With MACE-MPA-0 (machine-learned potential), we obtain for the (11-20) surface of Ti2CO in R-3m (7.5 Å film) a surface energy of 2.7 J/m².